Simulation summary

Q: What does ωB97M-V//r2SCAN+rVV10 give for the reaction O-H* + Mo(C6H6)2 → O-Mo(C6H6)(C6H6·H)* at a full inhibitor layer of (dimethylamino)trimethylsilane (bound by SiMe3(NMe2) + H* → SiC3H9* + C2H7N; 2.8 per nm²) on amorphous SiO2 with 4.1×10¹⁴ OH/cm² (1.45 nm² cell) (remark: not checked against measurements; a spectator ligand has slipped on or left its metal; a structure isn't fully relaxed; one patch of a glass that a learned potential made; the slab has a lower form)?
A: The apparent barrier (transition state vs. separated reactants) is 2.93 eV, the shift of the transition-state energy by the inhibitor, inhibited less uninhibited surface, each at its best site is 2.86 eV and the ΔE, separated reactants → adsorbed products is 1.73 eV.

Q: What does optB88-vdW//r2SCAN+rVV10 give for the reaction HfCl4 → HfCl3* + Cl* at a full inhibitor layer of 1,3-diisopropylimidazol-2-ylidene (bound by IiPr → C9H15N2* + ½ H2; 1.3 per nm²), less one molecule per cell, on bare tungsten(110) (1.48 nm² cell) (remark: not checked against measurements; from a constrained structure, not a true saddle)?
A: The apparent barrier (transition state vs. separated reactants) is -2.43 eV, the ETS − EIS, with the adsorbed state as initial state (IS) is 0.50 eV and the shift of the transition-state energy by the inhibitor, inhibited less uninhibited surface, each at its best site is 0.01 eV.

Task: estimate the rev-vdW-DF2//r2SCAN+rVV10 result for the reaction Ru(C6H6)(chd) → C12H13Ru* + H* (by C-H scission; Ru(C6H6)(chd) = (benzene)(1,3-cyclohexadiene)ruthenium) at a full inhibitor layer of butanethiol (bound by BuSH → C4H9S* + ½ H2; 5.7 per nm²), less one molecule per cell, on bare ruthenium(0001) (1.57 nm² cell) (remark: not checked against measurements; an unconfirmed saddle).
Answer: apparent barrier (transition state vs. separated reactants) 1.17 eV, ETS − EIS, with the adsorbed state as initial state (IS) 1.72 eV and shift of the transition-state energy by the inhibitor, inhibited less uninhibited surface, each at its best site 3.79 eV

Q: What does r2SCAN+rVV10 give for the reaction N-H* + HfCl4 → N-HfCl3* + HCl at a full inhibitor layer of butanoic acid (bound by nPrCOOH + NH2* → C4H7O2* + NH3; 4.3 per nm²) on amorphous Si3N4 with 4.3 NH2 and 4.3 NH per nm² (1.16 nm² cell) (remark: not checked against measurements; from a constrained structure, not a true saddle; its edge-sharing tetrahedra may be unusually reactive; one patch of a glass that a learned potential made; the slab has a lower form; the true top may be higher)?
A: The apparent barrier (transition state vs. separated reactants) is 0.24 eV, the ETS − EIS, with the adsorbed state as initial state (IS) is 1.45 eV and the shift of the transition-state energy by the inhibitor, inhibited less uninhibited surface, each at its best site is 1.53 eV.

Task: estimate the r2SCAN+rVV10 result for the reaction OH* + benzotriazole → C6H4N3* + H2O on amorphous Al2O3 with 7.2×10¹⁴ OH/cm² (1.11 nm² cell) (remark: this method missed its lab check on barriers; a higher saddle may lie on the way; one patch of a glass that a learned potential made; other bonds change too; the slab has a lower form).
Answer: apparent barrier (transition state vs. separated reactants) -1.02 eV

Task: estimate the HSE06-D3(BJ)//r2SCAN+rVV10 result for the reaction MoO2Cl2 → MoO2Cl* + Cl* at a full inhibitor layer of butylphosphonic acid (bound by BuPO3H2 + OH* → PC4H10O3* + H2O; 3.3 per nm²) on amorphous HfO2 with 6.7×10¹⁴ OH/cm² (1.19 nm² cell) (remark: not checked against measurements; an unconfirmed saddle; one patch of a glass that a learned potential made).
Answer: apparent barrier (transition state vs. separated reactants) -0.25 eV, ETS − EIS, with the adsorbed state as initial state (IS) 0.57 eV and shift of the transition-state energy by the inhibitor, inhibited less uninhibited surface, each at its best site 1.59 eV